Calculated properties

PBEsol predicts that Tl₄ZrTe₄ [C2/m, no. 12] (remark: doubtful: the gap is so narrow that the bands may be inverted) has a CBM effective mass of 0.34 m0.
HSE06 predicts that Y₂Ir₃Rh [R3̄m, no. 166] has a c33 of 340.7 GPa, a c44 of 80.41 GPa, a Poisson's ratio (Voigt–Reuss–Hill average) of 0.312, a polycrystalline longitudinal sound velocity of 4.891 km/s, a v_t (polycrystal) of 2.559 km/s and an elastic Debye temperature θ_D of 327.7 K.
PBEsol predicts that the Pd₆Ge₂S (101̄0) surface [P6̄2m, no. 189] (17.9 Å thick) has an E_vac − E_F of 4.83 eV.
LDA predicts that selenium substituting for tellurium (Se_Te) in Y₄As₃Te [Pmmm, no. 47] (substituted fraction x = 1/4) (remark: doubtful: it includes the strain energy of another functional's geometry) has a substitutional energy of -1.14 eV.
HSE06 predicts that a film, in (100) orientation, of HfAgZn (≈8-Å-thick layer with the outermost Ag substituted by Au, indices in the ordered crystal's lattice basis) has an E_vac − E_F of 3.91 eV.
PBEsol+DMFT predicts that TiCo₂P₂ [P3̄m1, no. 164] has a largest paramagnetic-state d-shell local moment at long times of 0.155 μ_B, a largest unscreened (instantaneous) d-shell local moment of 1.605 μ_B and a quasiparticle mass enhancement of 1.255.
PBEsol+DMFT predicts that NbFeCoGa [F4̄3m, no. 216] has a largest paramagnetic-state d-shell local moment at long times of 0.593 μ_B, a largest unscreened (instantaneous) d-shell local moment of 1.778 μ_B and a quasiparticle mass enhancement of 1.881.
r2SCAN+SOC predicts that the (100) surface of UBC (uranium boron carbide) [Cmcm, no. 63] (7.2 Å thick) has an E_vac − E_F of 3.40 eV.
AM05 gives ordered Cd₀.₅Hg₀.₅S₀.₅Se₀.₅ [P3m1, no. 156] a calculated electronic gap between occupied and empty levels of 0.000 eV.
r²SCAN gives lithium substituting for beryllium (Li_Be) in ordered Rb₁.₅Na₀.₅BeF₄ [P3̄m1, no. 164] (12.5% Li substitution) a net magnetic moment of the simulation cell (spin only) of 1 μ_B and a highest spin magnetic moment among all atomic sites of 0.571 μ_B.
vdW-DF2 predicts that a neutral missing niobium atom (V_Nb) in NbPd₄ [I4/m, no. 87] (in the niobium-rich limit, using a cell of 40 atoms) (remark: doubtful: it includes the strain energy of another functional's geometry) has a defect formation enthalpy ΔH_f of 1.53 eV.
LDA predicts that the (010) surface of CaH2F4 [Fddd] (5.0 Å film) has an IP of 9.16 eV.
MACE-MPA-0 (machine-learned potential) predicts that the TaPt (101) surface [P4/mmm, no. 123] (4.6 Å thick) has a surface formation energy of 1.85 J/m².
PBEsol gives a neutral titanium antisite on the gallium site (Ti_Ga) (site 1 of 2) in TiGa₆ [P6₃/mmc, no. 194] (supercell size: 28 atoms) (remark: doubtful: the average over energy may be far from the value at the Fermi level itself, and can even change the other way) a DOS within ~0.4 eV of E_F of 0.426 states/eV per atom.
r²SCAN gives neutral interstitial aluminum (Alᵢ) in Ba₂ZnAl₇ [P4̄m2, no. 115] (40-atom simulation cell, with respect to the elemental phases) (remark: doubtful) a defect formation enthalpy ΔH_f of 1.32 eV.
rev-vdW-DF2 gives a 2D sheet of PbSnTe₂ [Amm2, no. 38] (3-layer) (remark: doubtful) an IP of 3.91 eV.
r²SCAN gives RbAgZnS₂ [Cmme, no. 67] a m_h* (harmonic average over directions) of 0.666 m0.
r2SCAN+D3(BJ) predicts that neutral interstitial hafnium (Hfᵢ) in Hf₂TaS₅Te [P3m1, no. 156] (36-atom simulation cell, with respect to the elemental phases) has a defect formation enthalpy ΔH_f of -1.71 eV.
r2SCAN+D3(BJ) predicts that the pseudobrookite Sc₂TiO₅ (001) surface (10.0 Å thick) has a conduction band minimum below the vacuum level of 3.78 eV.
r2SCAN+D3(BJ) gives hafnium substituting for scandium (Hf_Sc) (10-fold site) in Sc₂PdZn₅ [P2₁/m, no. 11] (substituted fraction x = 1/8) a substitutional energy of 0.52 eV.
sX-LDA gives the FrSeO₂F (010) surface [P2₁/m, no. 11] (9.9 Å thick) a calculated band gap E_g of 4.73 eV.
r²SCAN gives lithium substituting for germanium (Li_Ge) in orthorhombic copper germanium selenide (substituted fraction x = 1/5) a unit cell dimension a of 3.908 Å, a b lattice parameter of 11.74 Å, a cell length c of 5.596 Å, an average distance from the impurity site to the 4 nearest atoms of 2.480 Å and a volumetric strain based on volume per atom of -0.789 %.
PET-OMat-S (machine-learned potential) gives TiPd₃Zn₂ [P4/mmm, no. 123] a bulk modulus K of 141 GPa.
HISS gives a neutral Ni vacancy (6-fold site) in CeNi4B [P6/mmm] (36-atom cell) a DOS within ~0.4 eV of E_F of 0.521 states/eV per atom.
rMS-RPBEl predicts that silver substituting for copper (Ag_Cu) in V₂PdCu [P4/mmm, no. 123] (substituted fraction x = 1/8) has a DOS within ~0.4 eV of E_F of 0.964 states/eV per atom.
LDA predicts that Au₇CuSn₈ [P3̄m1, no. 164] has a DOS within ~0.4 eV of E_F of 0.358 states/eV per atom.
HSE06+D3(BJ) predicts that Hf₂Zr₂VSe₁₀ [C2/m, no. 12] has a highest spin magnetic moment among all atomic sites of 1.598 μ_B.
r²SCAN predicts that W substituting for Ir in L12 TiIr3 [Pm-3m] (8.33% W) has a DOS within ~0.4 eV of E_F of 0.612 states/eV per atom.
PBEsol+DMFT gives zinc substituting for aluminum (Zn_Al) in CrFe₂AlB₄ [Pmmm, no. 47] (substituted fraction x = 1/4) a largest paramagnetic-state d-shell local moment at long times of 0.779 μ_B and a largest unscreened (instantaneous) d-shell local moment of 1.874 μ_B.
r2SCAN+D3(BJ)-ATM gives a neutral interstitial hydrogen atom (Hᵢ) in In₆GaP₄As₃ [Cm, no. 8] (28-atom simulation cell, with respect to the elemental phases) (remark: doubtful: it includes the strain energy of another functional's geometry) a defect formation enthalpy ΔH_f of 1.40 eV.
HISS gives a film, in (001) orientation, of Sr₃AgIn (~11 Å thick ({110} of the parent tetragonal lattice), outermost In replaced by Sn) an E_vac − E_F of 3.04 eV.
HSE06 gives Hf₂PtPb [P4/mmm, no. 123] a DOS within ~0.4 eV of E_F of 0.712 states/eV per atom and an E_mix (ref. Hf₃Pb and Pt₃Pb, both Pm3̄m) of -314.9 meV atom⁻¹.